First-principles data

Crystal & Space group & System & Theory & Remark & Result \\
\hline
a shorted capacitor of polar (Pca21) Hf0.5Zr0.5O2 (001) between Mo(110) electrodes & - & 8 cation planes thick, ordered alloy, bcc Mo strained to fit the film, abrupt single-domain model, polarization counted from cubic fluorite, with 1/2 O removed for each outermost cation at its top interface, at the top electrode & LDA on r2SCAN+rVV10 geometries & the same calculation in r2SCAN+rVV10 missed its lab check; includes any change in the interface's bonding & change in electron barrier height on polarisation reversal (pointing away from the electrode minus towards it) 0.45 eV \\
pair of neutral O and Mo atoms in vacuum & - & lowest-lying state found, central collision (b = 0), energy in the centre-of-mass frame & scalar-relativistic LDA & not checked against measurements & minimum internuclear distance at a collision energy of 1000 eV 0.436 Å; minimum internuclear distance at a collision energy of 3000 eV 0.285 Å \\
interstitial H near the interface of amorphous HfO2 on amorphous SiO2 & - & 2.3 Å into the amorphous SiO2 from interface 2, bonded to 1 O at charge +1, bonded to 1 Si at charge -1 & TASK & one site in one model; shallow levels aren't counted; its depth differs with its charge & stable charge state at the a-HfO$_2$ VBM 1 e; thermodynamically stable charge state for E$_F$ at the a-HfO$_2$ CBM -1 e \\
elemental silicon & Fd$\bar{3}$m & ordered As-for-Si substitution (1 per 32 Si sites), neutral Si$_{31}$As supercell, space group I$\bar{4}$3m, (111)[11$\bar{2}$] shear, all other stress components relaxed & RPBE & - & τ$_{true}$ at shear strain γ = 21% 6.73 GPa; τ$_{true}$ at shear strain γ = 24.5% 7.23 GPa; τ$_{true}$ at shear strain γ = 28% 7.50 GPa; τ$_{true}$ at shear strain γ = 31.5% 7.40 GPa; τ$_{true}$ at shear strain γ = 35% 7.37 GPa; τ$_{true}$ at shear strain γ = 38.5% 7.28 GPa \\